Simulation summary

Compound & Space group & Case & Theory & Remark & Result \\
\hline
Ga on Ta's site in amorphous TaB2 & - & mean over sites & DFT (r2SCAN) & a learned potential made the glass & net Bader charge of Ga 0.67 e; atomic volume of Ga from Bader analysis 11.4 Å^3; μ(Ga) 0 μ_B; nearest-neighbour distance from Ga 2.16 Å \\
monoclinic gallium(III) oxide & - & Li–In defect pair (LiGa–InGa), net charge -2, at the Ga lattice position having 6 O atoms 1.94 to 2.07 Å away & DFT (r2SCAN) & - & Bader charge on a single Ga atom at 2.7 Å from the defect centre 2.00 e; Bader charge on a single O atom at 3.2 Å from the defect centre -1.29 e; Bader charge on a single O atom at 3.3 Å from the defect centre -1.31 e; mean Bader charge per atom for 2 O atoms lying 3.4 Å from the defect center -1.30 e; Bader charge on a single Ga atom at 3.9 Å from the defect centre 1.99 e; Bader charge on a single Ga atom at 4.1 Å from the defect centre 2.00 e \\
Ga atom inserted into amorphous Ta$_{3}$N$_{5}$ & - & in charge state +3, mean value across supercells & DFT (r2SCAN) & a learned potential made the glass & Bader charge on the gallium (Ga) atom before migration 1.73 e; total magnetization at the starting point of the migration path 0.0 μ_B; d$_{NN}$(Ga) in the initial state of migration 1.94 Å; strain energy of the amorphous host at the initial state of the hop 3.33 eV \\
clean (110) surface of In$_{0.5}$Ga$_{0.5}$As & - & surface Ga atom (bonded to 3 As, and to Cl of the adsorbate; 0.7 Å below the adsorbate-free surface's top heavy atom) beside intact adsorbed Cl2, adsorption density 0.69 nm⁻² & r²SCAN on r²SCAN+rVV10 geometries & the alloy is an ordered stand-in; at best metastable, as a reacted form is lower & atoms-in-molecules (AIM) charge on Ga in the ground state 0.78 e; Bader charge on Ga in the core-hole state, including the charge of the hole 0.71 e \\
CoSi2 & Fm-3m & Ga migration by the interstitial mechanism & DFT (r2SCAN) & - & Q$_{Bader}$(Ga), lowest-energy state -0.29 e; local magnetic moment on Ga in the most stable configuration 0 μ_B; relaxation volume in the lowest-energy state 13.2 Å^3; shortest Ga-Co distance in the lowest-energy state 2.44 Å; shortest Ga-Si distance in the lowest-energy state 2.46 Å \\
amorphous InGaZnO4 with 6.9 OH per nm² & - & surface Ga atom (bonded to 3 O, and to N of the adsorbate; 1.1 Å below the adsorbate-free surface's top heavy atom) beside intact adsorbed SiH2(NHtBu)2, coverage 0.43 per nm² & r²SCAN on r²SCAN+rVV10 geometries & one small patch, and a learned potential made the glass; the surface is metastable, as it has a lower form; a bond of the surface opens & atoms-in-molecules (AIM) charge on Ga in the ground state 1.84 e; Bader charge on Ga in the core-hole state, including the charge of the hole 2.21 e \\
4H-silicon carbide & - & Ga–Ga defect pair (GaSi–GaSi), 4H polytype, charge 0, on the Si site with 4 C at 1.89 to 1.90 Å, atom: Ga with 4 C at 1.98 to 2.06 Å, part of the defect & DFT (r2SCAN) & the ground state's spin is unsure & QTAIM atomic charge of Ga in the ground state 1.23 e \\
NbSi$_{2}$ (niobium disilicide) & P6$_{2}$22 & Ga substituting for Nb (GaNb) & DFT (r2SCAN) & - & Ga Bader charge 0.32 e; Ga magnetic moment 0 μ_B; defect relaxation volume 1.9 Å^3; shortest gallium-silicon distance 2.57 Å; shortest gallium-niobium distance 2.95 Å \\